Calculated properties

Calculations on Co1 Cr2 Se4 (space group C2/m) (+3% biaxial strain in the (001) plane) with DFT (PBEsol) yield an average volume per atom of 17.8 Å³/atom.